compound & symmetry & case & theory & remark & result \\
\hline
YZrP2 & R-3m & - & r2SCAN+D3(BJ) & - & density of states within about 0.4 eV of the Fermi energy 0.347 states/eV per atom \\
InBiTe(010) surface & Pnma & 8.9 Å film & PBEsol & doubtful & vacuum work function 4.29 eV \\
ZrIrIn$_5$ & P4/mmm & neutral zirconium on the indium site (Zr$_{\mathrm{In}}$) (12-fold site), 28-atom cell, from the pure elements & r2SCAN & - & ΔE$_f$ -0.50 eV \\
Ta$_6$NbVC$_4$ & P3m1 & neutral vanadium interstitial, 48-atom cell, from the pure elements & MS1 & doubtful: it includes the strain energy of another functional's geometry & ΔE$_f$ 3.40 eV \\
Zr$_4$FeCu$_3$(110) surface & P4/mmm & 9.0 Å film & PET-OMat-S (machine-learned potential) & - & specific surface energy 1.44 J/m^2 \\
LaAu$_4$Ag$_2$ & I4/mmm & - & SevenNet-0 (machine-learned potential) & - & formation energy from the elements -0.45 eV/atom \\
HfTaFe$_4$ & F-43m & niobium-for-tantalum substitution (Nb$_{\mathrm{Ta}}$), 25% Nb & PBEsol & - & density of states within about 0.4 eV of the Fermi energy 1.092 states/eV per atom; spin polarization near the Fermi level -18.29 %; M$_{tot}$ per cell 23.29 μB; max. atomic spin moment m$_s$ 1.659 μB \\
V$_4$GaGeC$_2$(11-20) surface & P-6m2 & 4.4 Å film & HSE06 & doubtful: it includes the strain energy of another functional's geometry & specific surface energy 2.46 J/m^2 \\
ScNbPt$_2$Sn$_2$ & Pmn2$_1$ & - & r2SCAN & - & lowest optical-branch frequency at the BZ center (negative for an imaginary mode) 76.12 cm-1 \\
ZnGa$_4$As$_4$S(11-20) surface & R3m & 4.0 Å film & PBEsol & - & specific surface energy 0.52 J/m^2 \\
Ti$_8$Al & I4/mmm & - & HSE03 & - & density of states within about 0.2 eV of the Fermi energy 0.816 states/eV per atom \\
ordered Mg$_{0.5}$Hg$_{0.5}$S(010) surface & Pmc2$_1$ & 14.0 Å film & r2SCAN & - & specific surface energy 0.25 J/m^2 \\
HT-TiPtGe & Pnma & (010) surface, 5.8 Å film & PBEsol & - & specific surface energy 2.18 J/m^2 \\
Br$_{6}$K$_{2}$RbSb & R3, no. 146 & Cl-on-Br substitution (site 2 of 2), 1 in 18 & HSE06 & - & substitution energy E$_{sub}$ -0.26 eV \\
Ti$_5$Ru(110) surface & P4/mmm & 8.5 Å film & r2SCAN & - & average nearest-neighbour interatomic distance 2.626 Å; distance between the top and bottom atomic planes of the slab 6.387 Å; shortest interatomic distance 2.550 Å \\
ordered GaSe$_{0.375}$S$_{0.625}$ & P1 & neutral vacant selenium site (Va$_{\mathrm{Se}}$) (site 1 of 3), 32-atom cell, from the pure elements & r2SCAN+D3(BJ)-ATM & doubtful: it includes the strain energy of another functional's geometry & ΔE$_f$ 2.93 eV \\
Y$_3$FeAg & - & (010)-oriented film, about 8 Å thick (on the ordered crystal's own axes), with Cu for the outermost Ag & PBEsol & - & vacuum work function 2.93 eV \\
LiFeSn$_2$O$_6$ & C2/c & ruthenium-for-iron substitution (Ru$_{\mathrm{Fe}}$), 1 in 4 & PBEsol & not the ground state & substitution energy E$_{sub}$ 1.53 eV \\
ordered Sn$_{0.1}$Ge$_{0.9}$ & Cm & phosphorus-for-germanium substitution (P$_{\mathrm{Ge}}$) (site 4 of 5), 1 in 27 & PBEsol & - & substitution energy E$_{sub}$ 0.51 eV \\
Ti$_6$VSb$_2$ & P-62m & tin-for-antimony substitution (Sn$_{\mathrm{Sb}}$), 1 in 6 & r2SCAN & - & substitution energy E$_{sub}$ 0.61 eV \\
BaMgS$_2$O$_8$ & R-3 & - & PBEsol & - & Hill-averaged shear modulus G$_H$ 34.93 GPa; polycrystalline Young's modulus (Hill) 86.55 GPa; elastic tensor component C$_{11}$ 117.3 GPa; elastic tensor component C$_{12}$ 30.86 GPa \\
SrNi2In2 & C2/m & - & r2SCAN+rVV10 & - & formation energy from the elements -0.28 eV/atom \\
Ba2Sr4Te5S & P-1 & - & PBEsol & - & average ε$_∞$ 6.080; long-wavelength refractive index n$_∞$ averaged over polarisation directions 2.466 \\
Sc$_6$GeSe$_2$S$_3$(010) surface & C2/m & 16.8 Å film & HSE06 & - & density of states within about 0.2 eV of the Fermi energy 0.382 states/eV per atom \\